| compound | symmetry | system | functional | result |
|---|---|---|---|---|
| As2 W1 | Cmc2₁ | -1% uniaxial strain along [001] | r2SCAN | distance from arsenic to the furthest atom in its first coordination sphere 2.613 Å; mean transverse normal strain 0.257 % |
| In3Al2Sb3As2 | Cm | at 2 GPa | HSE06 | distance from arsenic to the furthest atom in its first coordination sphere 2.632 Å; volume change -3.375 % |
| Al4 As2 Cd1 P2 S1 | Pm | +0.75% biaxial strain in the (001) plane | HSE06 | distance from arsenic to the furthest atom in its first coordination sphere 2.575 Å; perpendicular strain ε_⊥ along the (001) normal -0.407 % |
| As3 Ga7 P2 Sb2 | Cm | at 1 GPa | r2SCAN | distance from arsenic to the furthest atom in its first coordination sphere 2.474 Å; volume change -1.423 % |
| C8H4As2 | P21/c | at 1.5 GPa | rVV10 | distance from arsenic to the furthest atom in its first coordination sphere 1.728 Å; volume change -10.70 % |
| As4 Te5 | P2₁/m | at 0.5 GPa | HSE06+D3 | distance from arsenic to the furthest atom in its first coordination sphere 2.633 Å; volume change -3.885 % |
| CsTaAs2O8 | C2/m | -0.5% biaxial strain in the (010) plane | HSE06 | distance from arsenic to the furthest atom in its first coordination sphere 1.706 Å; perpendicular strain ε_⊥ along the (010) normal 0.155 % |
| As2 Au1 In1 | C2/m | +0.8% biaxial strain in the (001) plane | r2SCAN | distance from arsenic to the furthest atom in its first coordination sphere 2.549 Å; perpendicular strain ε_⊥ along the (001) normal -0.866 % |
| As1 Au1 O6 Sr2 | C2/m | +1.5% biaxial strain in the (010) plane | HSE06 | distance from arsenic to the furthest atom in its first coordination sphere 1.904 Å; perpendicular strain ε_⊥ along the (010) normal -1.115 % |
| As5 B2 In3 | Imm2 | +3% biaxial strain in the (100) plane | r2SCAN | distance from arsenic to the furthest atom in its first coordination sphere 2.247 Å; perpendicular strain ε_⊥ along the (100) normal -1.537 % |
| Sc6As4TeS | C2/m | -2% uniaxial strain along [001] | r2SCAN | distance from arsenic to the furthest atom in its first coordination sphere 2.744 Å; mean transverse normal strain 0.506 % |
| Al5Ga3P4As4 | P1 | -4.5% uniaxial strain along [100] | PBEsol | distance from arsenic to the furthest atom in its first coordination sphere 3.322 Å; mean transverse normal strain 3.702 % |
| ordered Cs₂AuAs₀.₅P₀.₅ | Amm2 | -2.4% uniaxial strain along [100] | HSE06 | distance from arsenic to the furthest atom in its first coordination sphere 2.512 Å |
| As1 Pd2 | Cmc2₁ | - | r2SCAN | distance from arsenic to the furthest atom in its first coordination sphere 2.918 Å |
| ordered K₁.₅Na₀.₅AuAs | Pm | at 2 GPa | HSE06 | distance from arsenic to the furthest atom in its first coordination sphere 2.497 Å; volume change -7.090 % |
| ordered In₀.₆Ga₀.₄As | C2 | -1.2% biaxial strain in the (100) plane | r2SCAN | distance from arsenic to the furthest atom in its first coordination sphere 2.633 Å; perpendicular strain ε_⊥ along the (100) normal 1.065 % |